DFT results

At the r2SCAN+U and HSE06 level, VP2O7 [No. 43] shows an elastic constant (C11) of 144 GPa, an elastic constant (C12) of 42.3 GPa, an elastic constant (C13) of 7.9 GPa, an elastic constant (C22) of 159 GPa, an elastic constant (C23) of 21.6 GPa and an elastic constant (C33) of 59.3 GPa.
According to r2SCAN, Cu2CdGeSe2S2 [C2] has an elastic constant (C46) of -0.9 GPa.
At the r2SCAN+rVV10 and r2SCAN level, SnGe4Te4Se [R3m] shows an elastic constant (C11) of 96.7 GPa, an elastic constant (C12) of 20.3 GPa, an elastic constant (C13) of 22.2 GPa, an elastic constant (C33) of 39.9 GPa, an elastic constant (C44) of 33.3 GPa and an elastic constant (C14) of 20.1 GPa.
According to r2SCAN+rVV10 and r2SCAN, ZrSiTe4 [Cmc21] has an elastic constant (C11) of 94.2 GPa, an elastic constant (C12) of 13.9 GPa, an elastic constant (C13) of 14.3 GPa, an elastic constant (C22) of 32.0 GPa, an elastic constant (C23) of 16.3 GPa and an elastic constant (C33) of 80.0 GPa.
At the r2SCAN+rVV10 and r2SCAN level, Ag2InGaTe2Se2 [C2] shows an elastic constant (C46) of -0.1 GPa.
At the r2SCAN level, aluminate sodalite Sr4Al6O12S shows an elastic constant (C11) of 123 GPa, an elastic constant (C12) of 72.8 GPa and an elastic constant (C44) of 38.9 GPa.
According to r2SCAN, ZnMo2O7 (zinc molybdenum oxide) [No. 4] has an elastic constant (C44) of 18.7 GPa, an elastic constant (C55) of 14.8 GPa, an elastic constant (C66) of 10.2 GPa, an elastic constant (C15) of 9.0 GPa, an elastic constant (C25) of -1.2 GPa and an elastic constant (C35) of 11.8 GPa.
At the r2SCAN+rVV10 and r2SCAN level, In2(BF4)F [Cm] shows an elastic constant (C11) of 93.0 GPa, an elastic constant (C12) of 12.4 GPa, an elastic constant (C13) of -0.1 GPa, an elastic constant (C22) of 40.1 GPa, an elastic constant (C23) of 24.9 GPa and an elastic constant (C33) of 57.9 GPa.